| crystal | symmetry | system | method | remark | result | lab value |
|---|---|---|---|---|---|---|
| SnCSi2O8 | C2 | +3% biaxial strain in the (010) plane | GGA-PBE | - | lattice constant a 6.766 Å; unit-cell edge length b 6.433 Å; c lattice constant 7.342 Å; D_calc 3.273 g cm⁻³; mean nearest-neighbour distance 1.568 Å; shortest bond length from Sn to its first coordination sphere 1.965 Å | - |
| Mo7CrN8 | Cm | -0.5% isotropic strain within the (001) plane | r²SCAN | - | D(E) averaged from about 0.4 eV below to about 0.4 eV above EF 0.408 states/eV per atom | - |
| K2Ca2AsBi | P4mm | - | GGA-PBEsol | - | shear modulus (VRH average) 10.17 GPa; Young's modulus E in the Hill approximation 26.14 GPa; single-crystal elastic constant C11 41.46 GPa; single-crystal elastic constant C12 3.94 GPa; single-crystal elastic constant C13 14.60 GPa | - |
| kesterite Cu2ZnSnSe4 | I-4 | - | GGA-PBEsol | - | lattice constant a 5.659 Å; c lattice constant 11.32 Å; D_calc 5.747 g cm⁻³; mean nearest-neighbour distance 2.418 Å; shortest bond length from Se to its first coordination sphere 2.384 Å; longest Se–X distance (X = first-shell neighbor) 2.591 Å | a = 5.695, c = 11.348 Å (tetragonal, single crystal, grown by chemical transport), density = 5.68 g/cm³ (tetragonal) |
| ZnSnS2 | P4mm | fixed CdSnS2 cell | LDA | - | D(E) averaged from about 0.2 eV below to about 0.2 eV above EF 0.264 states/eV per atom; Fermi-surface average of vF 4.535 10⁵ m/s | - |
| Hg3SeTe2 | Imm2 | on the lattice of Cd3SeTe2 | GGA-PBEsol | - | shear modulus (VRH average) 13.86 GPa; Young's modulus E in the Hill approximation 37.97 GPa; Poisson's ratio (Voigt–Reuss–Hill average) 0.370; longitudinal sound velocity vl (polycrystalline) 2.886 km/s; polycrystalline shear wave velocity 1.311 km/s; ΘD (elastic) 138.4 K | - |
| Na2VO3 | Pnma | - | PBE+U | - | highest spin moment of any atom 1.050 Bohr magnetons | - |
| ZrTiSi4 | F222 | uniaxial [100] strain of +2.4% | SCAN | - | mean atomic volume 16 Å3/atom | - |
| scheelite-type ThGeO4 | - | - | LDA | doubtful | harmonic mean of the directional hole effective masses 1.679 mₑ | - |
| Na2La2O3Se | Imm2 | - | PBE+D3(BJ) | doubtful | harmonic mean of the directional hole effective masses 0.865 mₑ | - |
| Sc2InN3 | P4/mmm | uniaxial [001] strain of +4.5% | r²SCAN | - | strain energy per atom 17.19 meV atom⁻¹; uniaxial stress (tension positive) 9.628 GPa | - |
| YFeO3 | R-3c | - | LAK | - | magnetic moment 1.0 μB/atom | - |
| Na3LiNb4O12 | C2 | -1.5% isotropic strain within the (001) plane | r²SCAN | - | harmonic mean of the directional hole effective masses 4.166 mₑ; strain energy per atom 4.918 meV atom⁻¹; direction-averaged in-plane stress σip (positive for tension) -3.971 GPa | - |
| Nb2Mo2S5Se3 | P3m1 | +0.8% isotropic strain within the (0001) plane | GFN1-xTB (tight binding) | - | D(E) averaged from about 0.4 eV below to about 0.4 eV above EF 0.565 states/eV per atom | - |
| Hf3GeO8 | P-4m2 | - | GGA-PBEsol | without LO-TO splitting | highest phonon wavenumber at q = 0 (without LO–TO splitting) 724 1/cm | - |
| NaLiNbSe2 | P3m1 | - | vdW-DF-cx | - | formation energy from the elements -0.7 eV per atom | - |
| SnSi3Ge4 | Cm | - | LDA | - | D(E) averaged from about 0.2 eV below to about 0.2 eV above EF 0.039 states/eV per atom | - |
| 2H-SiC | P63mc | - | GGA-PBEsol | - | harmonic mean of the directional hole effective masses 0.724 mₑ | SiC (6H, P63mc): hole mass = 1 m_e |
| CdGeCl6 | - | atomically thin sheet | MACE-MPA-0 (machine-learned potential) | - | lowest optical phonon frequency at Γ (imaginary shown as negative) 50.13 1/cm | - |
| Hf3CN2 | C2/m | - | WC | doubtful: it includes the strain energy of another functional's geometry | formation energy from the elements -1.7 eV per atom | - |
| Cs2TlBiBr6 | Fm-3m | - | HSE06@PBE | - | computed band gap 2.2 eV | - |
| ZrTiO4 | C2/m | - | rigid-ion Morse (force field) | - | mean atomic volume 13 Å3/atom | - |
| W2Se3Te | P3m1 | -0.5% isotropic strain within the (0001) plane | GW (G₀W₀@PBE) | - | computed minimum direct band gap 1.587 eV | - |
| MoSi4C5 | P3m1 | +3% uniaxial strain along [0001], other dimensions held | GFN1-xTB (tight binding) | - | D(E) averaged from about 0.2 eV below to about 0.2 eV above EF 0.331 states/eV per atom; strain energy per atom 10.59 meV atom⁻¹; uniaxial stress (tension positive) 7.866 GPa | - |